DFT results

atomic O adsorbed on bare TiN(111), ending in Ti (areal density of adsorbates: 1.08 nm⁻²) was studied in r2SCAN+rVV10 (remark: the slab's magnetism is unchecked; the slab's magnetism is probably much exaggerated), where its shortest O_ads–Ti_surf bond distance equals 1.96 Å.